DFT results

Calculations on Ga2Au5PdSr2 (P4mm, #99) with v2-sregTM yield a DOS near EF (about ±0.4 eV) of 0.375 states/eV per atom. Calculations on Y4SiPTe2 (P2/m) with r2SCAN-L yield a DOS near EF (about ±0.4 eV) of 0.291 states/eV per atom. Calculations on a neutral vacancy on the Co sublattice (16-fold site) in Co5Nb (F-43m, #216) (supercell size: 24 atoms) with PBEsol yield a DOS near EF (about ±0.4 eV) of 1.395 states/eV per atom, a DOS spin polarization near EF of -54.91 %, a total magnetization of the cell of 19.3 Bohr magnetons and a largest on-site spin moment of 1.565 Bohr magnetons. With HISS, we obtain for a neutral vacancy on the Al sublattice in Al3CuY3Ge2 (P31m, #157) (supercell size: 27 atoms) a DOS near EF (about ±0.4 eV) of 0.341 states/eV per atom.